Simulation summary

formula; case; functional; remark; core-level Co 2p3/2 binding energy (from the Fermi level, calibrated to one measured line) [eV]
bare Co(0001); "surface Co atom (bonded to 9 Co, and to Mo of the adsorbate; 0.2 Å below the adsorbate-free surface's top heavy atom) beside reacted MoCl5 (split into Cl4Mo (on Co) and Cl (on Co)), coverage 1.19 per nm²"; r2SCAN ΔSCF on r2SCAN+rVV10 geometries; "its lab check passed, but had no case like this; its calibration, in a metal, may not carry over; other products may be lower; about the mean of a spin-split line"; 778.58